crystal & symmetry & theory & remark & volume [Å³/atom] \\
\hline
TiPtSe4 & P2/m & PBE+D3(BJ) & - & 20.7 \\
Ge$_2$SiC & No. 187 & GFN1-xTB (tight binding) & doubtful: it relaxed to a cell whose proportions differ from the given one's by over 8% & 26.4 \\